First-principles data

## Co2ZrSi2 (I4/mmm), -2% uniaxial strain along [100]
mBEEF results
V/N: 12.9 Å3/atom